Calculated properties

r2SCAN meta-GGA gives HfFeNi$_4$ (F$\bar{4}$3m) a smallest nickel–nickel separation d$_{min}$ of 2.34 Å, a closest Fe–Ni contact distance of 2.77 Å and a closest Hf–Ni contact distance of 2.77 Å.
r²SCAN+rVV10 gives Ag$_2$InTe$_3$ (Cc) a closest Ag–Te contact distance of 2.72 Å and a closest In–Te contact distance of 2.78 Å.
r2SCAN meta-GGA gives PdAg$_5$Zn$_6$ (Immm) a closest Pd–Zn contact distance of 2.62 Å and a closest Ag–Zn contact distance of 2.68 Å.
r2SCAN meta-GGA predicts that MgAu2In (P2/m) has a closest Mg–Au contact distance of 2.83 Å and a closest Au–In contact distance of 2.97 Å.
r²SCAN+U gives CaLaFeWO$_6$ (P1) a closest W–O contact distance of 1.90 Å, a closest Fe–O contact distance of 2.03 Å, a closest Ca–O contact distance of 2.36 Å and a closest La–O contact distance of 2.37 Å.
r²SCAN+U predicts that Li12Mn2O9 (P1) has a closest Mn–O contact distance of 1.84 Å and a closest Li–O contact distance of 1.85 Å.
r2SCAN meta-GGA predicts that BaGeO$_2$S (Cmcm) has a closest Ge–O contact distance of 1.87 Å, a closest Ge–S contact distance of 2.22 Å and a closest Ba–O contact distance of 2.85 Å.
r²SCAN+rVV10 gives RbNaCd$_2$Br$_6$ (R3) a closest Cd–Br contact distance of 2.74 Å, a closest Na–Br contact distance of 3.04 Å and a closest Rb–Br contact distance of 3.26 Å.